Computed values

Calculations on K2Se3 in Cmc21, no. 36 with GW (G0W0@PBE) yield a theoretical smallest direct gap of 1.566 eV.
With r2SCAN meta-GGA, we obtain for VNb2CN2 in I4mm a density of states within about 0.2 eV of the Fermi level of 0.478 states/eV per atom, a spin polarisation near the Fermi level of 39.72 % and a largest spin moment on one atom of 1.784 μB.
Calculations on BaTiO3 in Amm2 with r2SCAN meta-GGA yield a theoretical band gap of 2.57 eV. Experimentally, BaTiO3 (P4mm) has a band gap of 3.25 eV.
With DFT (PBE), we obtain for Sr2TiNbO6 in P4/mmm, no. 123 (+2.4% uniaxial deformation along [001], cell otherwise fixed) a density of states within about 0.2 eV of the Fermi level of 0.197 states/eV per atom.
With DFT (PBE), we obtain for Ga3Al2N5 in I-4m2 (+1.5% uniaxial strain along [001], other dimensions held) a mean distance to the nearest neighbour of 1.947 Å, a shortest distance from N to its first shell of neighbours of 1.920 Å and a longest distance from N to its first shell of neighbours of 1.979 Å.
With DFT (PBE), we obtain for MgCd2GeO4 in Amm2 (on the lattice of MgCd2SnO4) a theoretical smallest direct gap of 0.667 eV.
With PET-OMAD-S (machine-learned potential), we obtain for cubic perovskite KNbO3 (6 GPa) a highest zone-centre vibration of the computed cell of 907.3 cm⁻¹.
Calculations on IrNi3GeSi3 in Pm, no. 6 (-1.5% (001) biaxial strain) with revPBE yield a density of states within about 0.2 eV of the Fermi level of 0.277 states/eV per atom.
Calculations on Fe2SSe in P4mm with r2SCAN meta-GGA yield a density of states within about 0.2 eV of the Fermi level of 0.573 states/eV per atom and a mean Fermi velocity of 2.918 10⁵ m/s.
Calculations on WMo3S8 in Cm, no. 8 (-2% uniaxial strain parallel to [010]) with PBE+D3(BJ) yield a volume of 17.0 Å³ per atom.
With DFT (PBE), we obtain for Ti2WMoSi4 in Pm, no. 6 (+3% biaxial strain parallel to (001), zero out-of-plane strain) a mean distance to the nearest neighbour of 2.589 Å, a shortest distance from Mo to its first shell of neighbours of 2.587 Å and a longest distance from Mo to its first shell of neighbours of 2.684 Å.
With PET-OMAD-S (machine-learned potential), we obtain for a 2D sheet of MoTe2 a lowest optical phonon at the zone centre (negative if imaginary) of 116.8 cm⁻¹.
With PBE+D3, we obtain for a 2D sheet of SnGeTe4 a density of states within about 0.2 eV of the Fermi level of 0.660 states/eV per atom.
With LDA (VWN), we obtain for TaSnPtS6 in P3m1, no. 156 a density of states within about 0.2 eV of the Fermi level of 0.239 states/eV per atom.
Calculations on CoSi in P63/mmc (started as wurtzite) with PW91 (remark: doubtful: it includes the strain energy of another functional's geometry) yield an energy relative to the P213 structure of 639.0 meV/atom.
Calculations on gamma-InSe in R3m, no. 160 (+3% uniaxial strain parallel to [0001]) with PBE+D3(BJ) yield a volume of 29.9 Å³ per atom.